First-principles data

surface reaction CH3CH2OH_ads → CH2CH2OH_ads + H_ads on Ir(111) with 2.9 × 10¹⁴ cm⁻² of preadsorbed CH2CHCH2, lateral cell area: 1.03 nm² by harmonic transition-state theory on RPBE//rev-vdW-DF2 -> log10 of the backward rate constant in s⁻¹ (300 °C, per site at unit coverages) 6.5
reaction Ru(C6H6)(chd)* + O* → Ru(C6H6)* + cyclo[CH(O)CH2CH2CHCHCH]* on Ru(10-11), chd: 1,3-cyclohexadiene by harmonic transition-state theory on RPBE//rev-vdW-DF2 (remark: an adsorbate's ring lies on the surface, and has nearly left its metal; the path may rise further; only an estimate, as no saddle converged) -> log10 of the backward rate constant in s⁻¹ (300 °C, per site at unit coverages) -7.9
SiF3CH3* → SiF2CH3* + F* on the Ni/Si-terminated NiSi(010) surface (lattice parameters b < a < c) by harmonic transition-state theory on RPBE//rev-vdW-DF2 -> log10 of the backward rate constant in s⁻¹ (300 °C, per site at unit coverages) -0.2, log10 of the reaction probability per collision from the gas (300 °C) -14.9
SiH4* + Cl* → SiH3* + HCl* over Rh(211) at an Cl precoverage of 5.6 per nm², lateral cell area: 1.07 nm² by harmonic transition-state theory on r²SCAN+rVV10//rev-vdW-DF2 (remark: the same calculation in rev-vdW-DF2 missed its lab check on clean surfaces' barriers; an adsorbed state may be short-lived; only an estimate, as no saddle converged; the slab's lower magnetic state isn't used) -> log10 of the backward rate constant in s⁻¹ (300 °C, per site at unit coverages) -8.5